DFT results

dried non-crystalline SiO<sub>2</sub> with strained, surface-exposed Si and free OH at an areal density of 1.4 nm⁻², C atom (in C4H10Al; bonded to 2 H, C and Al; one of 2 alike) of reacted AlEt3 (split into C4H10Al (on O) and C2H5 (on Si)), adsorbed at a surface density of 0.69 × 10¹⁴ per cm²
functional: HSE06 ΔSCF on r2SCAN+rVV10 geometries
remark: not checked against measurements; one small patch, and a learned potential made the glass; the surface is metastable, as it has a lower form; other products may be lower
C 1s CLS (ref. C bonded to 2 H, C and Al in AlEt3 gas): -0.18 eV